Computed values

PBEsol on r2SCAN geometries gives Na at an W site in a-W64B20N16 (avg. over sites) (remark: not checked against measurements; a learned potential made the glass; only 2 sites gave a value; sites were chosen for an easy hop of the host's atom) an E_b(solute–V_W), neighbouring pair, positive for attraction of 0.76 eV.